Computed values

At the MACE-MPA-0 (machine-learned potential) level, IrNiCuAl [F-43m, No. 216] (remark: without LO-TO splitting) shows a highest Γ-point phonon frequency of 298 cm-1.

According to MACE-MPA-0 (machine-learned potential), NiAl (nickel monoaluminide) [P6/mmm, No. 191] (remark: without LO-TO splitting) has a highest Γ-point phonon frequency of 370 cm-1.

According to r2SCAN+SOC, Ba₃Ca [Cmmm, No. 65] has a heat of formation of 0.03 eV atom⁻¹.

According to DFT-r2SCAN, Cu₂SiS₃ [Imm2, No. 44] has a calculated electronic band gap of 0.41 eV. In experiments on Cu2SiS3 (phase not stated), the band gap is 2.56 eV.